{"compound": "LiTaRuGe", "space_group": "F-43m", "system": "on the lattice of LiTaRuSn", "method": "HSE", "calculated minimum direct band gap [eV]": 2.067}